Computed values

Compound	Symmetry	System	Method	Remark	Mean electron mass [m_e]
Mg2HfZrN4	P2/m	+1% biaxial strain in the (001) plane	PBEsol	doubtful	0.34
LuAlH6	R-3m, rhombohedral	under an applied pressure of 2 GPa	optPBE-vdW	-	0.29
La2O3	Pnma, orthorhombic	-	r2SCAN	-	0.83
PbZrO3	R-3c, rhombohedral	-	LDA	-	0.39
In2CN2O2	P63/mmc, hexagonal	-	SCAN	-	0.41
C15H30InN3O3S3	P-1	-	r2SCAN+D3(BJ)	doubtful	5.86
C6H14S5	C2, monoclinic	under an applied pressure of 3 GPa	rVV10	-	1.05
HfAl2F8	C2/m	+2% biaxial strain in the (010) plane	TM	doubtful	7.24